Bi2Te3 (R-3m), sheet, 3 layers by HSE06@PBE => CBM depth below vacuum 4.30 eV [observed: Bi2Te3 (R-3m): electron affinity 5.2 eV]
WSeS (tungsten sulfide selenide), two-dimensional (2D) nanosheet by LDA (remark: doubtful) => CBM depth below vacuum 3.70 eV
Bi₃SbSe₆, two-dimensional (2D) nanosheet by PBE (remark: doubtful) => CBM depth below vacuum 4.99 eV
K2ClBr (R-3m), (11-20) surface, 6.8 Å film by PBEsol => CBM depth below vacuum 1.62 eV
beta-germanium(IV) nitride(0001) slab, 7.7 Å thick film by HSE06@PBE => CBM depth below vacuum 4.76 eV
GeSb₂Te₄ (GST-124) (R3m, #160), two-dimensional (2D) nanosheet, 1-layer by HSE06 (remark: doubtful) => CBM depth below vacuum 4.17 eV
Hf₃S₅Te, two-dimensional (2D) nanosheet by PBE0@PBE => CBM depth below vacuum 4.23 eV
Mg₂CdZnO₄(010) slab (Cm, #8), 8.4 Å thick film by r2SCAN => CBM depth below vacuum 3.81 eV
HfZrS₂Se₂ (Cm, #8), two-dimensional (2D) nanosheet, 1-layer by PBE+D3(BJ) => CBM depth below vacuum 5.15 eV
Bi₂O₂Te (bismuth oxytelluride) (I4/mmm, #139), (101) slab, 7.6 Å thick film by r2SCAN => CBM depth below vacuum 3.17 eV
GaAlO₃(0001) slab (R3̄, #148), 4.5 Å thick film by PBE => CBM depth below vacuum 3.14 eV
MgCd₄Se₃Te₂(112̄0) slab (R3m, #160), 8.8 Å thick film by PBEsol => CBM depth below vacuum 4.08 eV